Computed values

| compound | symmetry | system | theory | remark | result |
|---|---|---|---|---|---|
| Se₂S | P2₁ | -1.2% biaxial strain parallel to (001) | MN15-L | - | hole effective mass (harmonic mean over directions) 1.143 m_0 |
| Ag2LaSbTe3S | Pm | on the lattice of Na2LaSbTe3S | r2SCAN+D3(BJ)+SOC | - | hole effective mass (harmonic mean over directions) 0.303 m_0 |
| hafnium titanium oxide (HfTiO₄) | Pm | in the unit cell of HfZrO₄ | TASK | doubtful | hole effective mass (harmonic mean over directions) 1.331 m_0 |
| fcc Ar | Fm-3m | - | MS-PBEl | doubtful | hole effective mass (harmonic mean over directions) 3.905 m_0 |
| LaSH | P-6m2 | at 12 GPa | DFT-LDA | - | hole effective mass (harmonic mean over directions) 0.361 m_0 |
| C₂Cl₄N₃P | Cmcm | +1% biaxial strain parallel to (001) | rev-vdW-DF2 | - | hole effective mass (harmonic mean over directions) 1.780 m_0; E_strain 0.385 meV atom⁻¹; average in-plane normal stress (+ tensile, − compressive) 0.331 GPa |
| Ga2Al4P3Sb3 | P-4m2 | -2.4% biaxial strain in the (001) plane | GGA-PBEsol | - | hole effective mass (harmonic mean over directions) 0.186 m_0; E_strain 9.661 meV atom⁻¹; average in-plane normal stress (+ tensile, − compressive) -2.682 GPa |
| SnBrI | Pnma | +0.5% biaxial strain parallel to (001) | rVV10 | - | hole effective mass (harmonic mean over directions) 0.552 m_0; E_strain 0.137 meV atom⁻¹; average in-plane normal stress (+ tensile, − compressive) 0.120 GPa |
| ecandrewsite (ZnTiO₃) | - | - | GGA-PBEsol | - | hole effective mass (harmonic mean over directions) 1.401 m_0 |
| C₂H₆Zn | P2₁/c | - | DFT-LDA | doubtful | hole effective mass (harmonic mean over directions) 1.927 m_0 |
| SiSSe | Ima2 | - | r2SCAN+rVV10 | - | hole effective mass (harmonic mean over directions) 1.560 m_0 |
| GeC | R3m | in the unit cell of SiC | GGA-PBEsol | - | hole effective mass (harmonic mean over directions) 0.448 m_0 |
| yttrium silver oxide (YAgO₂) | P6₃/mmc | - | GGA-PBEsol | doubtful | hole effective mass (harmonic mean over directions) 1.400 m_0 |
| CsRbCa2Bi2 | P4mm | - | GGA-PBEsol | doubtful | hole effective mass (harmonic mean over directions) 2.390 m_0 |
| indium aluminum phosphide (In₃Al₂P₅) | R3m | -2% biaxial strain parallel to (11-20) | optPBE-vdW | - | hole effective mass (harmonic mean over directions) 0.260 m_0 |
| mercury nitride (HgN₆) | P2₁/c | +1.5% biaxial strain parallel to (100) | PBEsol+D3(BJ) | - | hole effective mass (harmonic mean over directions) 2.437 m_0 |